Calculated properties

According to PBE0-D3(BJ), the gas-phase reaction Ga(NHtBu)3 → Ga(NHtBu)2 + NHtBu has a reactant Ga-N distance to the leaving group of 1.822 angstrom, a Σ(Wiberg-Mayer bond orders) to the leaving ligand of 0.95, a relaxed force constant of the bond that breaks of 316 N/m, a total Bader charge of the departing ligand in the reactant complex of -0.55 e and an electronic dissociation energy to unrelaxed fragments of 356 kJ/mol.
According to PBE0-D3(BJ), the gas-phase reaction Ga(NHMe)3 → Ga(NHMe)2 + NHMe has a reactant Ga-N distance to the leaving group of 1.810 angstrom, a Σ(Wiberg-Mayer bond orders) to the leaving ligand of 0.94, a relaxed force constant of the bond that breaks of 343 N/m, a total Bader charge of the departing ligand in the reactant complex of -0.56 e and an electronic dissociation energy to unrelaxed fragments of 345 kJ/mol.
At the PBE0-D3(BJ) level, the gas-phase reaction GaBr3(py) → GaBr3 + pyridine (py: pyridine) shows a reactant Ga-N distance to the leaving group of 2.043 angstrom, a Σ(Wiberg-Mayer bond orders) to the leaving ligand of 0.47, a relaxed force constant of the bond that breaks of 131 N/m, a total Bader charge of the departing ligand in the reactant complex of 0.16 e and an electronic dissociation energy to unrelaxed fragments of 178 kJ/mol.
At the PBE0-D3(BJ) level, the gas-phase reaction GaBr3(NHMe2) → GaBr3 + HNMe2 shows a reactant Ga-N distance to the leaving group of 2.059 angstrom, a Σ(Wiberg-Mayer bond orders) to the leaving ligand of 0.46, a relaxed force constant of the bond that breaks of 128 N/m, a total Bader charge of the departing ligand in the reactant complex of 0.16 e and an electronic dissociation energy to unrelaxed fragments of 191 kJ/mol.
At the PBE0-D3(BJ) level, the gas-phase reaction GaH2(NEt2) → GaH2 + NEt2 shows a reactant Ga-N distance to the leaving group of 1.811 angstrom, a Σ(Wiberg-Mayer bond orders) to the leaving ligand of 1.09, a relaxed force constant of the bond that breaks of 374 N/m, a total Bader charge of the departing ligand in the reactant complex of -0.51 e and an electronic dissociation energy to unrelaxed fragments of 353 kJ/mol.
At the PBE0-D3(BJ) level, the gas-phase reaction GaH(NMe2)2 → GaH(NMe2) + NMe2 shows a reactant Ga-N distance to the leaving group of 1.815 angstrom, a Σ(Wiberg-Mayer bond orders) to the leaving ligand of 0.98, a relaxed force constant of the bond that breaks of 363 N/m, a total Bader charge of the departing ligand in the reactant complex of -0.55 e and an electronic dissociation energy to unrelaxed fragments of 317 kJ/mol.
At the PBE0-D3(BJ) level, the gas-phase reaction GaBr3(NH2Me) → GaBr3 + MeNH2 shows a reactant Ga-N distance to the leaving group of 2.055 angstrom, a Σ(Wiberg-Mayer bond orders) to the leaving ligand of 0.45, a relaxed force constant of the bond that breaks of 128 N/m, a total Bader charge of the departing ligand in the reactant complex of 0.16 e and an electronic dissociation energy to unrelaxed fragments of 176 kJ/mol.
At the PBE0-D3(BJ) level, the gas-phase reaction GaF3(NH2Me) → GaF3 + MeNH2 shows a reactant Ga-N distance to the leaving group of 2.031 angstrom, a Σ(Wiberg-Mayer bond orders) to the leaving ligand of 0.45, a relaxed force constant of the bond that breaks of 146 N/m, a total Bader charge of the departing ligand in the reactant complex of 0.18 e and an electronic dissociation energy to unrelaxed fragments of 205 kJ/mol.
At the PBE0-D3(BJ) level, the gas-phase reaction GaEt3(NHMe2) → GaEt3 + HNMe2 shows a reactant Ga-N distance to the leaving group of 2.174 angstrom, a Σ(Wiberg-Mayer bond orders) to the leaving ligand of 0.40, a relaxed force constant of the bond that breaks of 74 N/m, a total Bader charge of the departing ligand in the reactant complex of 0.11 e and an electronic dissociation energy to unrelaxed fragments of 112 kJ/mol.
At the PBE0-D3(BJ) level, the gas-phase reaction GaH3(NH3) → GaH3 + NH3 shows a reactant Ga-N distance to the leaving group of 2.151 angstrom, a Σ(Wiberg-Mayer bond orders) to the leaving ligand of 0.44, a relaxed force constant of the bond that breaks of 84 N/m, a total Bader charge of the departing ligand in the reactant complex of 0.12 e and an electronic dissociation energy to unrelaxed fragments of 110 kJ/mol.
At the PBE0-D3(BJ) level, the gas-phase reaction GaH3(NMe3) → GaH3 + NMe3 shows a reactant Ga-N distance to the leaving group of 2.137 angstrom, a Σ(Wiberg-Mayer bond orders) to the leaving ligand of 0.43, a relaxed force constant of the bond that breaks of 95 N/m, a total Bader charge of the departing ligand in the reactant complex of 0.11 e and an electronic dissociation energy to unrelaxed fragments of 132 kJ/mol.
At the PBE0-D3(BJ) level, the gas-phase reaction GaF3(NMe3) → GaF3 + NMe3 shows a reactant Ga-N distance to the leaving group of 2.030 angstrom, a Σ(Wiberg-Mayer bond orders) to the leaving ligand of 0.44, a relaxed force constant of the bond that breaks of 151 N/m, a total Bader charge of the departing ligand in the reactant complex of 0.19 e and an electronic dissociation energy to unrelaxed fragments of 223 kJ/mol.